{"compound": "Ag8GeS6", "space_group": "Pna21", "system": "(001) surface", "method": "r²SCAN", "surface energy [J/m²]": 0.4}
{"compound": "Cs4ZnP2", "space_group": "R-3m", "system": "(10-17) surface", "method": "r²SCAN+U", "surface energy [J/m²]": 0.2}
{"compound": "(001) Si2TeSe surface", "space_group": "Pm", "method": "r²SCAN+rVV10", "surface energy [J/m²]": 0.2}
{"compound": "(100) rock-salt YTe surface", "method": "r²SCAN+rVV10", "surface energy [J/m²]": 0.5}
{"compound": "RuPt7 intermetallic", "space_group": "Fm-3m", "system": "(111)-oriented surface", "method": "r²SCAN", "surface energy [J/m²]": 1.7}
{"compound": "AgCu2AsS4", "space_group": "I-42m", "system": "(110) surface", "method": "r²SCAN", "remark": "may be polar", "surface energy [J/m²]": 0.4}
{"compound": "(001) In2SbAs surface", "space_group": "I-42d", "method": "r²SCAN+rVV10", "surface energy [J/m²]": 0.8}
{"compound": "Ca4CdSe5", "space_group": "R3m", "system": "(11-20) surface", "method": "r²SCAN", "surface energy [J/m²]": 0.5}
{"compound": "(01-18) InHgPSe surface", "space_group": "R3m", "method": "r²SCAN+rVV10", "surface energy [J/m²]": 0.6}
{"compound": "Zr4Fe4Si7", "space_group": "I4/mmm", "system": "(100) surface", "method": "r²SCAN", "surface energy [J/m²]": 2.1}
{"compound": "orthorhombic FeGaO3", "space_group": "Pna21", "system": "(011) surface", "method": "r²SCAN+U", "remark": "may be polar", "surface energy [J/m²]": 1.2}
{"compound": "(14-50) CsBrF6 surface", "space_group": "R-3", "method": "r²SCAN+rVV10", "surface energy [J/m²]": 0.2}
{"compound": "(10-17) Sn5SbTe4 surface", "space_group": "R-3m", "method": "r²SCAN+rVV10", "surface energy [J/m²]": 0.4}
{"compound": "Li6Mg intermetallic", "space_group": "R-3", "system": "(35-81)-oriented surface", "method": "r²SCAN", "remark": "perhaps lowered by a distortion", "surface energy [J/m²]": 0.6}
{"compound": "Mg5Pd2 intermetallic", "space_group": "P6_3/mmc", "system": "(10-11)-oriented surface", "method": "r²SCAN", "surface energy [J/m²]": 1.0}
{"compound": "Sr2GaGeP", "space_group": "P21/m", "system": "(20-1) surface", "method": "r²SCAN", "surface energy [J/m²]": 0.6}